Simulation summary

HfO6Pb2Ti [Imm2] (at 4 GPa) was studied in HISS+SOC, where its volume equals 13 Å³ per atom. Hf2Zr2CN3 [P4/mmm] was studied in PBEsol, where its volume equals 12 Å³ per atom.